Computed values

At the PET-OMat-S (machine-learned potential) level, Cd2 Cl1 P1 (P3m1) (fixed Cd2AsCl cell) shows a lowest optical phonon at the zone centre (negative if imaginary) of 33.17 cm⁻¹.
According to PET-MAD-S 1.6 (machine-learned potential), ordered BaZr0.5Ti0.5O3 (P4/mmm) (biaxial ε∥ = +1%, (100) plane) has a lowest optical phonon at the zone centre (negative if imaginary) of -308.8 cm⁻¹.
According to r²SCAN, Ba1 O2 Pb1 (P4/mmm) has a lowest optical phonon at the zone centre (negative if imaginary) of -268.0 cm⁻¹.
At the MACE-MPA-0 (machine-learned potential) level, Cs1 Nb2 O7 Sc1 (P4/mmm) shows a lowest optical phonon at the zone centre (negative if imaginary) of -301.9 cm⁻¹.
At the BLYP level, half-Heusler YNiBi shows a lowest optical phonon at the zone centre (negative if imaginary) of 135.6 cm⁻¹.
According to GGA-PBEsol, B1 NaCl (-1.5% uniaxial deformation along [111]) has a lowest optical phonon at the zone centre (negative if imaginary) of 170.9 cm⁻¹, a mean electronic relative permittivity of 2.575, a long-wavelength refractive index (mean over directions) of 1.605 and a birefringence (extraordinary less ordinary index) of -0.003. Experiment gives unstrained NaCl (NaCl type, Fm-3m) an electronic permittivity of 2.3. Experiment gives unstrained NaCl (rocksalt, Fm-3m) a refractive index of 1.544 (white light).
At the LDA level, zincite (ZnO) (applied [11-20]–[0001] shear of +1.5%) shows a lowest optical phonon at the zone centre (negative if imaginary) of 94.44 cm⁻¹.
According to GGA-PBEsol, ordered Hf0.5Zr0.5O2 (Cmmm) (external pressure of 4 GPa) has a lowest optical phonon at the zone centre (negative if imaginary) of 95.81 cm⁻¹, a mean electronic relative permittivity of 4.935 and a long-wavelength refractive index (mean over directions) of 2.221.